DFT results

PbCu2O2 in I4_1/amd / SG4 / electron effective mass 0.33 m_e
Sc2CuAgO4 in C2/m / LDA / electron effective mass 0.65 m_e
K5H3F2 in C2/m / PBEsol / electron effective mass 0.99 m_e
NaAgZnCdIn2S6 in Pm / PBEsol / electron effective mass 0.14 m_e